{"compound": "InGa₃Al₄P₆As₂", "space_group": "No. 8", "method": "DFT (PBE)", "me* [m_e]": 0.20}